Compound	System	Theory	Remark	Result
SiO2/Si(001) (model 2)	interstitial H (charge 0; spin moment 1 μB; 1.9 Å into the Si from the interface; nearest its centre are H at 0.0 Å, Si at 1.5 Å and Si at 2.3 Å) in a stack	PBEsol on HSE06 geometries	atoms' shifts narrowly missed their lab check; one small model of the interface	initial-state Si 2p binding-energy shift caused by the defect (one atom 1.5 Å from the defect's centre) -0.38 eV; initial-state Si 2p binding-energy shift caused by the defect (one atom 2.3 Å from the defect's centre) -0.17 eV; initial-state O 1s binding-energy shift caused by the defect (one atom 2.6 Å from the defect's centre) -0.17 eV; initial-state O 1s binding-energy shift caused by the defect (one atom 2.7 Å from the defect's centre) 0.01 eV; initial-state Si 2p binding-energy shift caused by the defect (one atom 3.0 Å from the defect's centre) -0.04 eV; initial-state O 1s binding-energy shift caused by the defect (one atom 3.2 Å from the defect's centre) 0.18 eV
HfO2/SiO2 (Al-doped) on Si(001)	Si dangling bond (backed by two Si and one O) (charge 0; spin moment 1 μB; 0.5 Å into the Si from the Si/SiO2 interface at the channel's lower face; nearest its centre are Si at 0.0 Å, O at 1.7 Å and Si at 2.3 Å) in a stack	PBEsol on HSE06 geometries	atoms' shifts narrowly missed their lab check; one small model of the interface	initial-state Si 2p binding-energy shift caused by the defect (one atom 3.8 Å from the defect's centre) 0.00 eV; initial-state Si 2p binding-energy shift caused by the defect (mean over 2 atoms 3.9 Å from the defect's centre) 0.00 eV; initial-state Si 2p binding-energy shift caused by the defect (one atom 4.0 Å from the defect's centre) 0.00 eV; initial-state O 1s binding-energy shift caused by the defect (one atom 4.0 Å from the defect's centre) 0.00 eV; initial-state O 1s binding-energy shift caused by the defect (mean over 3 atoms 4.2 Å from the defect's centre) 0.01 eV; initial-state Si 2p binding-energy shift caused by the defect (mean over 2 atoms 4.2 Å from the defect's centre) 0.01 eV